DFT results

r2SCAN gives tetragonal Ti₃VCo₄ (P4/mmm, #123) a second-order elastic constant C11 of 288 GPa, a second-order elastic constant C12 of 110 GPa, a second-order elastic constant C13 of 117 GPa, a second-order elastic constant C33 of 286 GPa, a second-order elastic constant C44 of 94.6 GPa and a second-order elastic constant C66 of 96.0 GPa.